Simulation summary

- ZrSe3 [P21/m], Ni substituting for Se (site 2 of 3), 1 in 24: rVV10 (remark: doubtful: a label or description may not fit the structure that was computed) substitution energy E$_{sub}$ 1.00 eV
- Sr$_{5}$Bi$_{3}$O [Fmmm], substitutional Sn impurity at the Bi site (SnBi) (9-fold site), site fraction 1/12: HSE06 hybrid DFT substitution energy E$_{sub}$ 0.70 eV
- Mg2Ga2Al3 [C2/m], In substituting for Ga, 1 in 8: HSE06 hybrid DFT substitution energy E$_{sub}$ 0.55 eV
- orthorhombic CaTiO$_{3}$ [Pnma], substitutional Mg impurity at the Ca site (MgCa), site fraction 1/8: HSE06 hybrid DFT (remark: doubtful: it includes the strain energy of another functional's geometry) substitution energy E$_{sub}$ 1.76 eV
- Hf$_{3}$Ta$_{2}$NbC$_{6}$ [P3m1], substitutional Ti impurity at the Hf site (TiHf) (site 2 of 3), site fraction 1/9: r2SCAN meta-GGA substitution energy E$_{sub}$ 0.34 eV
- Ti$_{6}$Al$_{2}$N [P$\bar{3}$m1], substitutional Zn impurity at the Al site (ZnAl), site fraction 1/6: r²SCAN+SOC substitution energy E$_{sub}$ 0.71 eV
- LaPdCuZn [R3m], substitutional Al impurity at the Zn site (AlZn), site fraction 1/8: DFT (PBEsol) substitution energy E$_{sub}$ -0.44 eV
- HfCl$_{2}$Br$_{2}$ [P2/c], substitutional S impurity at the Br site (SBr), site fraction 1/12: DFT (PBEsol) (remark: doubtful: it includes the strain energy of another functional's geometry) substitution energy E$_{sub}$ 2.44 eV
- Ba2SrTeO6 [R-3], Y substituting for Ba, 1 in 8: MACE-MPA-0+D3(BJ) (machine-learned potential) substitution energy E$_{sub}$ -0.42 eV
- Hf8Si [I4/mmm], Ti substituting for Hf (next to 10 Hf and 2 Si), 1 in 24: MACE-MPA-0 (machine-learned potential) substitution energy E$_{sub}$ 0.02 eV
- Ca2TaPt3Si4 [C222], Au substituting for Pt (4-fold site), 1 in 9: DFT (PBEsol) substitution energy E$_{sub}$ 0.96 eV
- Ta$_{10}$Ga$_{6}$N [P$\bar{3}$1m], substitutional Al impurity at the Ga site (AlGa), site fraction 1/12: PET-OMAD-S (machine-learned potential) substitution energy E$_{sub}$ 0.21 eV
- Ti$_{2}$Ge [P31m], substitutional Zn impurity at the Ge site (ZnGe) (site 1 of 2), site fraction 1/9: r²SCAN+SOC substitution energy E$_{sub}$ 1.99 eV
- Nb$_{4}$O$_{5}$ [P4$_{2}$/nmc], substitutional As impurity at the O site (AsO) (site 2 of 2), site fraction 1/20: BEEF-vdW (remark: doubtful: it includes the strain energy of another functional's geometry) substitution energy E$_{sub}$ 6.85 eV
- Ti$_{2}$Ir$_{2}$Au [P4/mbm], substitutional Pt impurity at the Ir site (PtIr), site fraction 1/12: BEEF-vdW (remark: doubtful: it includes the strain energy of another functional's geometry) substitution energy E$_{sub}$ -0.26 eV
- La$_{2}$Ni$_{2}$GeSi [P$\bar{6}$m2], substitutional Co impurity at the Ni site (CoNi) (next to 3 Ge), site fraction 1/8: SevenNet-0 (machine-learned potential) substitution energy E$_{sub}$ 0.48 eV
- Pt$_{5}$Ni$_{3}$Cu$_{8}$ [C2/m], substitutional Pd impurity at the Pt site (PdPt) (site 1 of 3), site fraction 1/15: r2SCAN meta-GGA substitution energy E$_{sub}$ 0.25 eV
- MgCd3Sn2O8 [Imm2], Sb substituting for Sn, 1 in 4: DFT-LDA (remark: doubtful: it includes the strain energy of another functional's geometry) substitution energy E$_{sub}$ 1.25 eV
- Sn$_{4}$Sb$_{3}$Te [Cmmm], substitutional Se impurity at the Te site (SeTe), site fraction 1/4: r2SCAN meta-GGA substitution energy E$_{sub}$ -0.20 eV
- chalcopyrite CuBS$_{2}$, substitutional Rh impurity at the Cu site (RhCu), site fraction 1/8: DFT (PBEsol) substitution energy E$_{sub}$ 1.44 eV
- LaCoAl$_{6}$ [P4/mmm], substitutional Ga impurity at the Al site (GaAl) (5-fold site), site fraction 1/24: r2SCAN meta-GGA substitution energy E$_{sub}$ -0.57 eV
- ScInO$_{3}$ [R3], substitutional Sn impurity at the In site (SnIn) (site 1 of 2), site fraction 1/8: optB86b-vdW (remark: doubtful: it includes the strain energy of another functional's geometry) substitution energy E$_{sub}$ 1.09 eV
- PdTeI [P4$_{2}$/mmc], substitutional Co impurity at the Pd site (CoPd), site fraction 1/8: PET-OMat-S (machine-learned potential) substitution energy E$_{sub}$ 0.38 eV
- Au2Ag [I4/mmm], Li substituting for Ag, 1 in 9: r²SCAN+SOC (remark: doubtful: it includes the strain energy of another functional's geometry) substitution energy E$_{sub}$ -1.00 eV
- Ac$_{2}$PH$_{2}$Br [P$\bar{3}$m1], substitutional Te impurity at the Br site (TeBr), site fraction 1/4: r²SCAN+D3(BJ)-ATM+SOC substitution energy E$_{sub}$ 2.13 eV
- Sc$_{4}$PtPd$_{2}$Zn [R$\bar{3}$m], substitutional Ta impurity at the Sc site (TaSc) (14-fold site), site fraction 1/16: r2SCAN meta-GGA substitution energy E$_{sub}$ 2.00 eV
- Ta2SnO6 [C2/c], Pb substituting for Sn, 1 in 4: HSE06 hybrid DFT substitution energy E$_{sub}$ -0.16 eV
- La$_{8}$PtAs$_{3}$Te$_{4}$ [R$\bar{3}$m], substitutional Br impurity at the Te site (BrTe) (site 1 of 2), site fraction 1/8: PET-OMAD-S (machine-learned potential) substitution energy E$_{sub}$ 0.05 eV
- Hf$_{2}$MnIr [P4/mmm], substitutional Ni impurity at the Ir site (NiIr), site fraction 1/8: r2SCAN meta-GGA substitution energy E$_{sub}$ 1.26 eV
- La$_{4}$PdAg$_{3}$ [P4/mmm], substitutional Pt impurity at the Ag site (PtAg) (14-fold site), site fraction 1/12: HSE06 hybrid DFT (remark: doubtful: it includes the strain energy of another functional's geometry) substitution energy E$_{sub}$ -1.88 eV
- NbW$_{3}$CN$_{3}$ [P$\bar{6}$m2], substitutional Ta impurity at the W site (TaW), site fraction 1/9: DFT (PBEsol) substitution energy E$_{sub}$ -1.74 eV
- Cu4In3AlSe8 [P1], Zn substituting for In (site 1 of 3), 1 in 6: r²SCAN+SOC (remark: doubtful: it includes the strain energy of another functional's geometry) substitution energy E$_{sub}$ 0.08 eV